Task: estimate the r²SCAN result for Ag8Cu8Hg8Ge7MoS32 in I-4.
Answer: K_0 69 GPa